Simulation summary

Task: estimate the transition-state theory on r2SCAN+rVV10 result for the reaction Y-O-H* + InMe3 → Y-O-InMe2* + CH4 (next cycle's ligand exchange; following O-H* + YCp3 → O-Y(C5H5)2* + CpH and then O-Y(C5H5)2* + H2O → O-Y(C5H5)(OH)* + CpH and then O-Y(C5H5)(OH)* + H2O → O-Y(OH)2* + CpH; the grafted Y is bonded to three O and one OH of the surface) on α-cristobalite SiO2(101) with 4.9 single silanols per nm² (1.63 nm² cell) (remark: this method missed its lab check on barriers; a surface group had already gained or lost an atom, unlike in the equation; the reference surface relaxed to a lower form; the starting fragment isn't quite the equation's).
Answer: decadic logarithm of the unimolecular rate constant (s⁻¹) for reaction of the adsorbed complex at 400 °C 4.7